First-principles data

NiCuSn4 intermetallic [P4/mmm], Cd_Sn, 1 of 16 replaced by PBEsol -> DOS within ~0.4 eV of EF 0.398 states/eV per atom
Ta2MoSe4Te2 [P3m1] by r2SCAN+rVV10 -> DOS within ~0.4 eV of EF 0.567 states/eV per atom
WTi8CrC10 [C2/m], neutral Ti vacancy (site 2 of 4), 40-atom cell by HSE06 -> DOS within ~0.4 eV of EF 0.176 states/eV per atom, electron spin polarization in an energy window around EF 16.77 %, total spin magnetic moment of the cell 3.746 Bohr magnetons, maximum local spin moment 2.412 Bohr magnetons
Ta3AlC2 MAX phase, Mg_Al, 1 of 8 replaced by HSEsol -> DOS within ~0.4 eV of EF 0.190 states/eV per atom
zirconium platinum nickel silicide Zr2Pt3NiSi4 [P-4m2], Pd_Ni, 1 of 4 replaced by mBEEF -> DOS within ~0.4 eV of EF 0.352 states/eV per atom
fluorite-type PtAl2 [Fm-3m], Au substituting for Al, 1 in 16 by MGGAC -> DOS within ~0.4 eV of EF 0.377 states/eV per atom
1T-ZrTe2, Sb_Zr, 1 of 9 replaced by HSE06+D3(BJ) -> DOS within ~0.4 eV of EF 0.219 states/eV per atom
MoW5Ir4Ni2 [Cm] by PBEsol -> DOS within ~0.4 eV of EF 0.746 states/eV per atom, E_mix (ref. Mo3Ir2Ni and W3Ir2Ni, both P-6m2) 0.737 meV per atom
TiPt4S3Se7 [P3m1], P substituting for S (site 1 of 3), 1 in 9 by BEEF-vdW -> DOS within ~0.4 eV of EF 0.245 states/eV per atom
Mn2CoAl2B2 [Cmmm], Cu substituting for Co, 1 in 5 by r2SCAN (remark: doubtful) -> DOS within ~0.4 eV of EF 0.355 states/eV per atom, electron spin polarization in an energy window around EF 27.25 %, total spin magnetic moment of the cell 5.279 Bohr magnetons, maximum local spin moment 0.853 Bohr magnetons
strontium gold arsenide SrAuAs [P-6m2], O_i⁰, supercell size: 36 atoms by HSE06 -> DOS within ~0.4 eV of EF 0.066 states/eV per atom
Pt3NiAl5 intermetallic [P3m1], Fe_Al (site 4 of 5), 1 of 20 replaced by MS-PBEl -> DOS within ~0.4 eV of EF 0.532 states/eV per atom, electron spin polarization in an energy window around EF 1.43 %, total spin magnetic moment of the cell 3.006 Bohr magnetons, maximum local spin moment 3.129 Bohr magnetons
HfZrTi2N4 [P4mm], Pb substituting for Ti (site 2 of 2), 1 in 8 by r2SCAN -> DOS within ~0.4 eV of EF 0.346 states/eV per atom
MgScRh4 intermetallic [F-43m] by r2SCAN -> DOS within ~0.4 eV of EF 0.803 states/eV per atom
titanium vanadium carbide TiV2C2 [Immm] by LDA -> DOS within ~0.4 eV of EF 0.430 states/eV per atom
Zr2Zn3Al3 intermetallic [Pmmm], Zr_Zn⁰ (next to 4 Al, 4 Zn and 4 Zr), supercell size: 32 atoms by HSE06 -> DOS within ~0.4 eV of EF 0.295 states/eV per atom